Calculated properties

* gaseous TiCp, name: (cyclopentadienyl)titanium: ωB97M-V//ωB97X-D3(BJ) (remark: a ground state's spin is unsure) Ti(4s) character of the hole left by vertical ionisation 83 %, fraction of the orbital vacated by vertical ionization not spanned by the occupied free-atom shells 10 %, r.m.s. radius of the orbital that loses an electron on vertical ionisation 2.0 angstrom
* the gas-phase reaction GaMe2(NMe2) → GaMe2 + NMe2: a collision-limit estimate on PBE0-D3(BJ) (remark: not checked against measurements) log₁₀ of the upper-bound high-pressure-limit rate coefficient in s⁻¹ at 200 °C -15.5, log₁₀ of the upper-bound high-pressure-limit rate coefficient in s⁻¹ at 300 °C -9.4, log₁₀ of the upper-bound high-pressure-limit rate coefficient in s⁻¹ at 400 °C -5.1
* cluster of 2 Rh atoms on a 1L h-BN sheet, lowest-energy flat-lying configuration: r²SCAN+rVV10 d_min(Rh-Rh) in the cluster 2.42 angstrom, nearest-neighbour distance to surface N 2.07 angstrom, Bader net charge on the supported cluster (positive = electron-deficient) 0.10 e, sum of the Hirshfeld spin moments of the cluster atoms 1.9 Bohr magnetons, cluster adhesion energy referenced to the unrelaxed gas-phase cluster in its supported shape (positive means bound) 1.46 eV
* beta-Si3N4 [P63/m], Os on Si's site, in its lowest form at each charge: hybrid DFT (HSE06) (remark: not checked against measurements) (0/+) charge transition level above the VBM 1.52 eV, dε(+1/0)/dP, referenced to the VBM 0 meV/GPa, pressure dependence of the (+1/0) level depth below EC, d(EC − ET)/dP 13 meV/GPa
* amorphous InGaZnO4 with a low mass density of 5.24 g cm⁻³, O atom (bonded to 2 In, 1 Ga and 1 Zn; 2.99 Å from the defect) at an O vacancy holding two H (charge 0; as two H on metals; the missing O was bonded to 2 In and 2 Zn; nearest metals In at 1.9 Å, In at 2.2 Å, Zn at 2.3 Å, Zn at 2.3 Å and Ga at 3.4 Å): HSE06 on r²SCAN geometries (remark: such values missed their lab check; a learned potential made the glass) ¹⁷O NMR quadrupolar coupling parameter C_Q -2.78 MHz
* Si–H bond cleavage in SiH3-H by HF2⁻ in aqueous solution, 3 additional explicit water molecules, 1 M etchant, associative mechanism: LC-ωPBE-D3(BJ)/SMD//B3LYP-D4 (remark: this method missed its lab check; the change with temperature is unreliable) decadic logarithm of the Eyring–Polanyi rate per bond in s⁻¹ at 80 °C with etchant at 1 mol dm⁻³ 1.1
* gaseous Si(vinyl)F3, name: trifluoro(vinyl)silane: r²SCAN-D4//ωB97X-D3(BJ) (remark: not checked against measurements; the ion is at best metastable) negative-ion vertical detachment energy 0.47 eV
* an isolated pair of neutral Mg and P atoms, lowest electronic state found, relative to the separate atoms: scalar-relativistic Hartree-Fock (remark: not checked against measurements) potential energy of interaction with the atoms 1.5 Å apart 10.54 eV, potential energy of interaction with the atoms 1.6 Å apart 7.372 eV, potential energy of interaction with the atoms 1.8 Å apart 3.401 eV, potential energy of interaction with the atoms 2 Å apart 1.283 eV, potential energy of interaction with the atoms 2.2 Å apart 0.161 eV
* CCC* → C2* + C* on Si-terminated tetragonal WSi2(112): harmonic transition-state theory on RPBE//rev-vdW-DF2 (remark: the surface itself rearranges) base-10 logarithm of the forward reaction rate constant in s⁻¹ at 200 °C -7.3, base-10 logarithm of the forward reaction rate constant in s⁻¹ at 300 °C -3.8, base-10 logarithm of the forward reaction rate constant in s⁻¹ at 400 °C -1.2, log₁₀(k_−1/s⁻¹), reverse step, per site with θ = 1 for each reacting adsorbate, T = 300 °C 4.2
* gas-phase ion-pair formation e⁻ + Ga(allyl)Me2 → Ga(allyl)Me⁺ + CH3⁻ + e⁻: B2GP-PLYP-D3(BJ)//ωB97X-D3(BJ) (remark: not checked against measurements) thermochemical threshold at 0 K 9.07 eV
* gas-phase reaction WF4 + SiH4 → WHF3 + SiH3F: ωB97M(2)//PBE0-D3(BJ) (remark: not checked against measurements; the products need a change of spin; oxidative addition wasn't searched) enthalpy of activation at 298 K (one step, relative to separated reactants) 60.2 kJ/mol
* reaction CuH(g) + e⁻ → Cu⁺(g) + H⁻(g) + e⁻: CCSD(T)//ωB97X-D3(BJ) (remark: not checked against measurements) thermochemical threshold at 0 K 9.76 eV